Calculated properties

| Formula | Space group | Case | Method | Remark | Result |
|---|---|---|---|---|---|
| Ce2Co2TiGeH2 | P4mm | - | SevenNet-l3i5 (machine-learned potential) | - | average volume per atom 15.0 Å^3/atom |
| orthorhombic Au4HfScSi2 | Amm2 | - | LDA | - | density of electronic states g(E) within roughly 0.2 eV on either side of the Fermi level 0.317 states/eV per atom |
| hcp Ta | - | - | r2SCAN | doubtful | mean carrier speed at the Fermi energy 4.649 10⁵ m/s |
| monoclinic Al3Ga3ScN7 | Cm | uniaxial [010] strain of -3% | r2SCAN | - | longest Sc–neighbour distance in the first coordination sphere 2.101 angstrom; average transverse strain 0.723 % |
| tetragonal SnAlTa4 | I422 | in the unit cell of Ta4AlGe | vdW-DF3-opt2 | - | density of electronic states g(E) within roughly 0.2 eV on either side of the Fermi level 0.660 states/eV per atom |
| Ir4Al5 | P-1 | - | r2SCAN | - | density 11.60 g/cm3; average nearest-neighbor distance ⟨d_NN⟩ 2.507 angstrom; lattice parameter a 4.013 angstrom; lattice parameter b 5.707 angstrom; c 6.411 angstrom; average distance from the Ir site to its 12 nearest neighbors 2.804 angstrom |
| triclinic ordered AgCd0.5Zn1.5GaS4 | P1 | uniaxial [010] strain of -3% | PBEsol | - | directionally averaged hole effective mass (harmonic mean) 0.439 m_e; strain energy per atom 4.192 meV atom⁻¹; uniaxial stress (tension positive) -2.014 GPa |
| monoclinic Sc4La2P2S | Cm | - | PBEsol | - | average volume per atom 22.1 Å^3/atom |
| tetragonal CeAsSb | P4/nmm | - | PBEsol | - | average volume per atom 24.4 Å^3/atom |
| HfFe5 | F-43m | +1% biaxial strain in the (001) plane | PBEsol+DMFT | - | max. long-lived d moment (PM state) 2.352 μB; largest equal-time local magnetic moment of any d shell 2.663 μB |
| Cs6OSe2 | P-3m1 | - | PBEsol | - | electron effective mass m* 0.30 m_e |
| cubic Ta2BiNaO6 | Fm-3m | - | PBEsol | - | heat of formation -2.27 eV/atom |
| tetragonal InAuMg2S4 | I-42m | - | LDA | - | theoretical electronic band gap 1.17 eV |
| tetragonal Al7NSb6 | I-4m2 | - | r2SCAN | - | average volume per atom 25.7 Å^3/atom |
| monoclinic GaAl2In3N5Sb | Cm | - | r2SCAN | doubtful | density of electronic states g(E) within roughly 0.4 eV on either side of the Fermi level 0.195 states/eV per atom |
| monoclinic C7H7NO2S4 | P21/c | - | PBEsol+D3(BJ) | doubtful | electron effective mass m* 3.65 m_e |
| tetragonal Pd8Mn | I4/mmm | -1.5% isotropic strain within the (110) plane | HSE06 | - | net magnetic moment μ 0.80 μ_B/atom |
| orthorhombic ZrK2Cs2Se4 | C222 | - | HSE06 | - | theoretical min. direct gap 3.211 eV |
| ZnAs2Te | R3m | - | r2SCAN+D3(BJ) | - | theoretical electronic band gap 0.48 eV |
| tetragonal NbRb3O8 | I-42m | - | MACE-MPA-0 (machine-learned potential) | - | average volume per atom 17.7 Å^3/atom |
| trigonal ZnCoSr2O2Te2 | P3m1 | - | HSE06 | - | density 5.177 g/cm3; average nearest-neighbor distance ⟨d_NN⟩ 2.226 angstrom; lattice parameter a 4.194 angstrom; c 12.36 angstrom; average distance from the Te site to its 3 nearest neighbors 2.653 angstrom |
| monoclinic Zn4Cu2La3 | C2/m | +2.4% [100]/[010] shear strain | r2SCAN+D3(BJ)-ATM | - | density of electronic states g(E) within roughly 0.2 eV on either side of the Fermi level 0.766 states/eV per atom; strain energy per atom 0.801 meV atom⁻¹; shear stress 0.492 GPa |
| tetragonal AuNb8 | I4/mmm | - | SevenNet-0 (machine-learned potential) | - | elastic stiffness constant C44 8.80 GPa; isotropic Poisson ratio (VRH) 0.474; speed of sound (longitudinal, polycrystalline) 4.438 km s⁻¹; polycrystalline shear wave velocity 0.985 km s⁻¹; Debye temperature from elastic wave velocities 127.2 K |
| 1T-ZrSe2 | - | 0.5 GPa | rVV10 | - | Hill shear modulus 24.28 GPa; E_Hill 60.31 GPa; elastic stiffness constant C11 108.5 GPa; elastic stiffness constant C12 25.34 GPa; elastic stiffness constant C13 14.31 GPa |
| beta-Y2Si2O7 | C2/m | - | HSE06 | - | theoretical min. direct gap 6.610 eV |
| tetragonal InPt6Mn | P4/mmm | - | PBEsol+DMFT | - | max. long-lived d moment (PM state) 3.877 μB; largest equal-time local magnetic moment of any d shell 3.993 μB |
| monoclinic C4H3OsO4P | Cc | - | r2SCAN+D3(BJ) | - | heat of formation -0.54 eV/atom |
| α-MoNiO4 | - | +0.8% isotropic strain within the (100) plane | HSE06 | doubtful | electron effective mass m* 1.57 m_e |
| Hg3Ag | Pmm2 | - | r2SCAN | - | heat of formation 0.08 eV/atom |
| SnGe4S2Te3 | Cm | - | mBEEF | doubtful: it includes the strain energy of another functional's geometry | heat of formation -0.07 eV/atom |
| tetragonal NiLaO2 | P4/mmm | - | LDA | - | density of electronic states g(E) within roughly 0.2 eV on either side of the Fermi level 0.311 states/eV per atom; mean carrier speed at the Fermi energy 4.906 10⁵ m/s |
| Na3LaCl6 | R3 | - | HSE06+BSE | doubtful | binding energy E_bind of the lowest momentum-direct exciton 2.128 eV; energy of the lowest optically active exciton 4.886 eV; BSE refractive index at 589 nm 1.717 |